## gas-phase dissociation Hguan → CH3CHNC(N(CH3)2)NHCH(CH3)2 + CH3, parent molecule: N,N'-diisopropyl-N'',N''-dimethylguanidine
B2GP-PLYP-D3(BJ)//ωB97X-D3(BJ) results
remark: not checked against measurements
bond dissociation energy at 0 K: 3.19 eV

## gas-phase dissociation SiH3(SMe) → SiH3 + SMe
ωB97M-V//ωB97X-D3(BJ) results
remark: not checked against measurements
bond dissociation energy at 0 K: 3.61 eV

## gas-phase dissociation MoEtCl → MoCl + C2H5
CCSD(T)//ωB97X-D3(BJ) results
remark: not checked against measurements
bond dissociation energy at 0 K: 2.56 eV

## NF₂Cl → NF₂ + Cl (gas phase)
CCSD(T)//ωB97X-D3(BJ) results
remark: not checked against measurements
bond dissociation energy at 0 K: 1.47 eV

## the gas-phase dissociation SiF(OSiH3) → Si(OSiH3) + F
r²SCAN-D4//ωB97X-D3(BJ) results
remark: not checked against measurements
bond dissociation energy at 0 K: 6.46 eV

## SiF₃Br → SiF₃ + Br (gas phase)
PBE0-D3(BJ)//ωB97X-D3(BJ) results
remark: not checked against measurements
bond dissociation energy at 0 K: 4.16 eV

## AsOBr → AsO + Br (gas phase)
CCSD(T)//ωB97X-D3(BJ) results
remark: not checked against measurements
bond dissociation energy at 0 K: 2.78 eV

## unimolecular gas-phase decomposition of Hf(SiCl₃)Cl₃ to HfCl₃ + SiCl₃
B2GP-PLYP-D3(BJ)//ωB97X-D3(BJ) results
remark: not checked against measurements
bond dissociation energy at 0 K: 2.88 eV